{"compound": "SnGeO2", "space_group": "P4/nmm", "method": "vdW-DF-cx", "theoretical direct band gap [eV]": 1.868}
{"compound": "Cd₂SSe", "space_group": "Cm, No. 8", "method": "PBE0@PBE", "theoretical direct band gap [eV]": 2.393}
{"compound": "Ag₂Li₇N₃", "space_group": "R3̄m, No. 166", "system": "under +5.4% shear between [11̄00] and [0001]", "method": "PBE0@PBE", "theoretical direct band gap [eV]": 2.895}
{"compound": "Sn₃MgO₄", "space_group": "P4mm, No. 99", "system": "P = 0.5 GPa", "method": "HSE06@PBE", "theoretical direct band gap [eV]": 2.429}